DFT results

Formula	Method	Structural energy difference relative to the Ama2 form [meV per atom]
high quartz (silica)	DFT-r2SCAN	1.87